DFT results

At the r2SCAN+rVV10//rev-vdW-DF2 level, atomic H on PtSi(011), Si termination, axis convention b < a < c, precovered by 17.7 Pt per nm² (in-plane cell area 1.58 nm²) (remark: the same calculation in rev-vdW-DF2 missed its lab check on clean surfaces) shows a formation energy (against H2(g)) of -0.45 eV and a change in adsorption energy from the clean surface (positive if weaker) of 0.37 eV.
According to RPBE//rev-vdW-DF2, N(CH3)2 adsorbed on Si-terminated Mo3Si(110) with 11.8 × 10¹⁴ atoms/cm² of predeposited Si (in-plane cell area 1.35 nm²) (remark: the same calculation in rev-vdW-DF2 missed its lab check on clean surfaces; the surface itself rearranges) has a formation energy (against CH4(g), NH3(g) and H2(g)) of 1.66 eV and a change in adsorption energy from the clean surface (positive if weaker) of -0.49 eV.
At the optB88-vdW//rev-vdW-DF2 level, P adatom on Rh(100) (remark: the same calculation in rev-vdW-DF2 missed its lab check) shows a formation energy (against PH3(g) and H2(g)) of -2.86 eV.
According to r2SCAN+rVV10//rev-vdW-DF2, Zr(CH3CH(CH2)CH3)CpCl2 adsorbed on Al-terminated D023-ZrAl3(110) (remark: the same calculation in rev-vdW-DF2 missed its lab check) has a formation energy (against Zr(s), CH4(g), HCl(g) and H2(g)) of 3.53 eV.
At the HISS level, V_O near the HfO2/GaAs(110) interface (2.0 Å into the amorphous HfO2 from interface 1, the upper (110) face of GaAs against HfO2, at a site bonded to 3 Hf, Fermi level at the VBM of GaAs, against O2 molecules) (remark: one site in one model; not checked against measurements) shows a formation energy (charge +1) of 6.03 eV, a formation energy (charge 0) of 6.70 eV, a formation energy (charge -1) of 8.43 eV and a formation energy (charge -2) of 9.52 eV.
At the RPBE//rev-vdW-DF2 level, HCO on Ru(10-15) with 2.4 Me-amd nm⁻² preadsorbed (1.69 nm² cell, Me-amd: N,N'-dimethylacetamidinate) (remark: the same calculation in rev-vdW-DF2 missed its lab check on clean surfaces; an adsorbed state may be short-lived) shows a formation energy (against CH4(g), H2O(g) and H2(g)) of 2.23 eV.
According to rev-vdW-DF2, SiH2CH3/CoSi2(111) (Si-terminated) with 3.4 EtCp/nm² preadsorbed (in-plane cell area 1.49 nm²) (remark: this method missed its lab check on clean surfaces; the layer has a lower arrangement that the search missed) has a formation energy (against CH4(g), SiH4(g) and H2(g)) of -0.22 eV.
At the optB88-vdW//rev-vdW-DF2 level, Ni(CH3CH(CH3)NC(CH3)NC(CH3)CH3) adsorbed on Al-terminated NiAl(100) (remark: the same calculation in rev-vdW-DF2 missed its lab check) shows a formation energy (against Ni(s), CH4(g), NH3(g) and H2(g)) of 4.11 eV.